compound	functional	remark	migration barrier of the pair of substitutional Co and a vacancy on Cu sites (along [1-10]) [eV]	migration barrier of the pair of substitutional Co and a vacancy on Cu sites (along [11-2]) [eV]
Co diffusion along the Σ3(111)[1-10] symmetric tilt GB in fcc Cu	GGA-PBEsol	the same calculation in r2SCAN missed its lab check	1.08	1.08